Compound; Case; Functional; Remark; Energy per atom relative to the bulk metal [eV]; Binding energy per atom against free atoms (positive if bound) [eV]; Energy to split into adsorbed clusters of 2 and 2 atoms [eV]
Ti cluster of 4 atoms on the Si(111) surface, each top Si site bearing a single CH3; most stable configuration found, no reaction with the surface; rev-vdW-DF2; "the same calculation in r2SCAN+rVV10 missed its lab check; a much lower form may have been missed; rests on an intact structure that is metastable against reacting with the surface"; 2.78; 2.61; 1.92